Simulation summary

With HSE06-D3(BJ)//r²SCAN+rVV10, we obtain for the reaction Ru(dmbd)(CO)3 → RuC9H10O3* (in which its C bonds to the surface's O; Ru(dmbd)(CO)3 = tricarbonyl(2,3-dimethylbutadiene)ruthenium) on pristine amorphous HfO2 (1.19 nm² surface unit cell) (remark: r2SCAN+rVV10 missed its lab check on barriers; one patch of a glass that a learned potential made) an E_a from the adsorbed state of 0.71 eV and an apparent activation energy relative to the separated reactants of -0.65 eV.
Calculations on the reaction MoCl5 → MoCl4* + Cl* at a full inhibitor layer of phenylphosphonic acid (bound by PhPO3H2 → PC6H6O3* + ½ H2; 4.5 per nm²) on clean TiN(100) (1.78 nm² surface unit cell, gas-phase pressure of 10 Pa) with transition-state theory on rev-vdW-DF2//r²SCAN+rVV10 (remark: not checked against measurements; each molecule is taken to wait as the bound ion; from a constrained structure, not a true saddle; the adsorbed precursor is ionized, so this holds only at about one per cell; the top may be a constrained point on the way into the layer; with estimated vibrations) yield a log10 of the rate constant from the adsorbed state in s⁻¹ at 400 °C of -2.3 and a log10(forward TOF / s⁻¹) at 400 °C, without the back reaction of -4.9.
Calculations on tetrakis(dimethylamido)hafnium adsorbed on a full inhibitor layer of isopropanol (bound by iPrOH → C3H7O* + ½ H2; 3.4 per nm²), less one molecule per cell, on bare copper(111) (1.48 nm² surface unit cell) with transition-state theory on rev-vdW-DF2//r²SCAN+rVV10 (remark: not checked against measurements; with estimated vibrations) yield an activation energy for molecular desorption from the Arrhenius equation at 250 °C of 0.66 eV, a lg(k_des/s⁻¹), molecular desorption, T = 150 °C of 11.2 and a lg(k_des/s⁻¹), molecular desorption, T = 250 °C of 12.8.
Calculations on the reaction O-H* + HfCl4 → O-HfCl3* + HCl at a full inhibitor layer of (dimethylamino)dimethyl(octyl)silane (bound by SiMe2(nOct)(NMe2) + H* → SiC10H23* + C2H7N; 2.8 per nm²), less one molecule per cell, on a-SiO2 (4.1 OH/nm²) (1.45 nm² surface unit cell) with r²SCAN+rVV10 (remark: an unconfirmed saddle; one patch of a glass that a learned potential made; the reference layer relaxed to a lower form; the slab has a lower form) yield a length of the reacting H–Cl bond in the transition-state structure of 1.37 Å, a length of the reacting Hf–O bond in the transition-state structure of 2.02 Å, a length of the reacting O–H bond in the transition-state structure of 1.57 Å and a length of the reacting Hf–Cl bond in the transition-state structure of 2.89 Å.
Calculations on the reaction MoO2Cl2 → MoO2Cl* + Cl* on W(110)-(2×1)-O (0.5 ML, threefold hollow sites) (1.13 nm² surface unit cell, gas-phase pressure of 10 Pa) with transition-state theory on r²SCAN+rVV10 (remark: this method missed its lab check on sticking probabilities; a bond of the adsorbed molecule is much longer than in the gas; a lower path may exist; a structure isn't fully relaxed; other bonds change too) yield an Arrhenius activation energy for reaction from the adsorbed state (250 °C) of 0.24 eV, a log10 A (s⁻¹), reaction from the adsorbed state, 250 °C of 13.4, a log10 of the rate constant from the adsorbed state in s⁻¹ at 250 °C of 11.1 and a log10(forward TOF / s⁻¹) at 250 °C, without the back reaction of 4.2.
With transition-state theory on r²SCAN+rVV10, we obtain for RuO4 adsorbed on a full inhibitor layer of benzenethiol (bound by PhSH → C6H5S* + ½ H2; 1.9 per nm²) on bare ruthenium(0001) (1.57 nm² surface unit cell) (remark: not checked against measurements; with estimated vibrations) an activation energy for molecular desorption from the Arrhenius equation at 250 °C of 2.05 eV, a log₁₀ of the Arrhenius prefactor for desorption of the intact molecule, in s⁻¹, at 250 °C of 17.7, a lg(k_des/s⁻¹), molecular desorption, T = 150 °C of -6.8, a lg(k_des/s⁻¹), molecular desorption, T = 250 °C of -2.1 and a lg(k_des/s⁻¹), molecular desorption, T = 350 °C of 1.1.